{"compound": "FrRb4F5", "space_group": "C2/m, monoclinic", "method": "r²SCAN", "electron density of states mass [m_e]": 0.44, "effective density of conduction states at 300 K [per cm³]": 7.3e+18, "distance to the next conduction band [eV]": 1.49, "hole mass [m_e]": 16, "hole density of states mass [m_e]": 20, "effective density of valence states at 300 K [per cm³]": 2.3e+21}
{"compound": "Ba6Bi3Sb", "space_group": "P21/c, monoclinic", "method": "r2SCAN+rVV10", "electron density of states mass [m_e]": 0.19, "effective density of conduction states at 300 K [per cm³]": 2.2e+18, "distance to the next conduction band [eV]": 0.54, "hole mass [m_e]": 3.7, "hole density of states mass [m_e]": 5.0, "effective density of valence states at 300 K [per cm³]": 2.8e+20}